DFT results

Compound, Space group, Case, Method, Result
GaN, -, "Al–N complex (Al_Ga–Nᵢ), charge +1, Cs symmetry", PBEsol at r²SCAN's lattice, bond length N-N (at the defect) 1.271 Å; mean distance from Al to 4 N neighbours (for the defect's Al) 1.876 Å
HfO2, Pca21, "N on O's site next to N on O's site, charge +4, at a 4-fold site of O, C1 symmetry", HSE06 at r²SCAN's lattice, bond length N-N (at the defect) 1.108 Å